DFT results

r²SCAN+rVV10 gives AgAt5Na4 in R-3m a mean Na Bader volume of 10.4 Å^3, a mean Ag Bader volume of 22.6 Å^3 and a mean At Bader volume of 56.1 Å^3.

r²SCAN+rVV10 predicts that HfSbTe in Immm has a 5d-projected local density of states at the Fermi level per eV per hafnium atom of 0.17, a 5s-projected local density of states at the Fermi level per eV per antimony atom of 0.003, a 5p-projected local density of states at the Fermi level per eV per antimony atom of 0.15, a 5s-projected local density of states at the Fermi level per eV per tellurium atom of 0.003 and a 5p-projected local density of states at the Fermi level per eV per tellurium atom of 0.11.

r²SCAN+SOC gives C7H8N4S in P2_1 a hole-band spin splitting of 0.00 meV and a CB spin splitting of 1 meV.

r²SCAN+rVV10 predicts that Br2I2U in C2/c has a hole mass along an axis tilted 7° from [10−1] of 6.7 mₑ, a hole mass along an axis tilted 26° from [101] of 11 mₑ and a hole mass along the b-axis of 25 mₑ.